DFT results

r²SCAN+U run on Ca2CrSbO6 (P21/c) finished: rms atomic displacement of calcium per Cartesian direction at 0 K = 0.047 Å, rms atomic displacement of chromium per Cartesian direction at 0 K = 0.035 Å, rms atomic displacement of antimony per Cartesian direction at 0 K = 0.027 Å, rms atomic displacement of oxygen per Cartesian direction at 0 K = 0.055 Å
r²SCAN run on SrMo2O4(AsO4)2 (P21/c, no. 14) finished: rms atomic displacement of strontium per Cartesian direction at 0 K = 0.050 Å, rms atomic displacement of molybdenum per Cartesian direction at 0 K = 0.035 Å, rms atomic displacement of arsenic per Cartesian direction at 0 K = 0.035 Å, rms atomic displacement of oxygen per Cartesian direction at 0 K = 0.061 Å
r²SCAN+U run on CaMoO3 (Pnma, no. 62) finished: rms atomic displacement of calcium per Cartesian direction at 0 K = 0.049 Å, rms atomic displacement of molybdenum per Cartesian direction at 0 K = 0.030 Å, rms atomic displacement of oxygen per Cartesian direction at 0 K = 0.057 Å
r²SCAN+U run on Pb2CrF7 (P21/c, no. 14) finished: rms atomic displacement of lead per Cartesian direction at 0 K = 0.038 Å, rms atomic displacement of chromium per Cartesian direction at 0 K = 0.042 Å, rms atomic displacement of fluorine per Cartesian direction at 0 K = 0.071 Å
r²SCAN run on Sm2SnS5 (Pbam) finished: rms atomic displacement of samarium per Cartesian direction at 0 K = 0.035 Å, rms atomic displacement of tin per Cartesian direction at 0 K = 0.036 Å, rms atomic displacement of sulfur per Cartesian direction at 0 K = 0.050 Å
r²SCAN+rVV10 run on Hg3ZrSe2Cl6 (P21/c, no. 14) finished: rms atomic displacement of mercury per Cartesian direction at 0 K = 0.045 Å, rms atomic displacement of zirconium per Cartesian direction at 0 K = 0.042 Å, rms atomic displacement of selenium per Cartesian direction at 0 K = 0.046 Å, rms atomic displacement of chlorine per Cartesian direction at 0 K = 0.067 Å
r²SCAN run on Sc2Se2S (C2/m, no. 12) finished: rms atomic displacement of scandium per Cartesian direction at 0 K = 0.048 Å, rms atomic displacement of selenium per Cartesian direction at 0 K = 0.042 Å, rms atomic displacement of sulfur per Cartesian direction at 0 K = 0.051 Å
r²SCAN run on Gd3SbO7 (Cmcm, no. 63) finished: rms atomic displacement of gadolinium per Cartesian direction at 0 K = 0.032 Å, rms atomic displacement of antimony per Cartesian direction at 0 K = 0.028 Å, rms atomic displacement of oxygen per Cartesian direction at 0 K = 0.057 Å
r²SCAN run on IrSiS (P21/c, no. 14) finished: rms atomic displacement of iridium per Cartesian direction at 0 K = 0.026 Å, rms atomic displacement of silicon per Cartesian direction at 0 K = 0.043 Å, rms atomic displacement of sulfur per Cartesian direction at 0 K = 0.043 Å
r²SCAN run on BaSc2S4 (Pnma, no. 62) finished: rms atomic displacement of barium per Cartesian direction at 0 K = 0.038 Å, rms atomic displacement of scandium per Cartesian direction at 0 K = 0.047 Å, rms atomic displacement of sulfur per Cartesian direction at 0 K = 0.051 Å
r²SCAN+rVV10 run on Ba(OH)I (Pnma) finished: rms atomic displacement of barium per Cartesian direction at 0 K = 0.044 Å, rms atomic displacement of oxygen per Cartesian direction at 0 K = 0.070 Å, rms atomic displacement of hydrogen per Cartesian direction at 0 K = 0.166 Å, rms atomic displacement of iodine per Cartesian direction at 0 K = 0.048 Å
r²SCAN run on YMoN3 (Pmc21, no. 26) finished: rms atomic displacement of yttrium per Cartesian direction at 0 K = 0.036 Å, rms atomic displacement of molybdenum per Cartesian direction at 0 K = 0.032 Å, rms atomic displacement of nitrogen per Cartesian direction at 0 K = 0.057 Å
r²SCAN+rVV10 run on MgCdSn2As4 (I-4, no. 82) finished: rms atomic displacement of magnesium per Cartesian direction at 0 K = 0.061 Å, rms atomic displacement of cadmium per Cartesian direction at 0 K = 0.047 Å, rms atomic displacement of tin per Cartesian direction at 0 K = 0.040 Å, rms atomic displacement of arsenic per Cartesian direction at 0 K = 0.044 Å
r²SCAN+U run on Sr3Fe2(SeO3)6 (R-3c, no. 167) finished: rms atomic displacement of strontium per Cartesian direction at 0 K = 0.042 Å, rms atomic displacement of iron per Cartesian direction at 0 K = 0.041 Å, rms atomic displacement of selenium per Cartesian direction at 0 K = 0.040 Å, rms atomic displacement of oxygen per Cartesian direction at 0 K = 0.062 Å
r²SCAN run on Na2PdCl4 (P4/ncc, no. 130) finished: rms atomic displacement of sodium per Cartesian direction at 0 K = 0.077 Å, rms atomic displacement of palladium per Cartesian direction at 0 K = 0.045 Å, rms atomic displacement of chlorine per Cartesian direction at 0 K = 0.063 Å
r²SCAN+rVV10 run on Ca3Sb2 (P-3m1, no. 164) finished: rms atomic displacement of calcium per Cartesian direction at 0 K = 0.058 Å, rms atomic displacement of antimony per Cartesian direction at 0 K = 0.043 Å